Simulation summary

Calculations on LiTiRhSi in F-43m with TASK yield an electron effective mass m* of 0.73 m₀.
With PBEsol, we obtain for VIrGe in F-43m a lowest ω_opt(Γ) (< 0 if imaginary) of 217.6 cm^-1 and a birefringence n∥ − n⊥ relative to the optic axis of 0.000.
With HSE06, we obtain for Pb5SnS5Te in P3m1 (-3% biaxial strain in the (11-20) plane) a theoretical energy band gap of 0.00 eV.
With rigid-ion Morse (force field), we obtain for TiSiO4 in Cmmm a lowest ω_opt(Γ) (< 0 if imaginary) of 38.71 cm^-1.
With HSE06, we obtain for calcium tungstate in I4_1/a a theoretical energy band gap of 5.83 eV.
With r2SCAN, we obtain for Si3As4 in Fd-3m a D(E) averaged from about 0.4 eV below to about 0.4 eV above EF of 0.380 states/eV per atom.
Calculations on MAX-phase Ti2CGe (+1.5% biaxial strain in the (10-10) plane, other dimensions held) with r2SCAN yield an intrinsic resistivity at 300 K of 21.0 uOhm cm. When unstrained Ti2CGe (211 MAX phase, P63/mmc) is measured, the resistivity is 30 μΩ cm (300 K).
Calculations on scheelite strontium tungstate in I4_1/a (+0.75% uniaxial strain along [110]) with MACE-MPA-0 (machine-learned potential) yield a volume of 15.5 A^3/atom.